Simulation summary

Task: estimate the HSE06 on r²SCAN geometries result for an In atom (bonded to 6 O; 2.64 Å from the defect) at interstitial H (charge -1; as H on metal; nearest metals Zn at 1.7 Å, Zn at 1.7 Å, In at 2.6 Å, Zn at 2.8 Å and Zn at 3.0 Å) in amorphous In-Zn-O with In:Zn = 1:3 (remark: such values missed their lab check, which had only other elements; a learned potential made the glass; usually not the lowest form at this charge; includes a lasting rearrangement of the glass; the sign means little, as η is near 1).
Answer: quadrupole coupling C_Q of ¹¹⁵In -210 MHz